When a (111)-oriented surface of cubic Cs₂GeCl₆ (Fm3̄m, No. 225) (Cs termination above 3 Cl) is calculated with r2SCAN+rVV10, the specific surface energy is 0.2 J m⁻².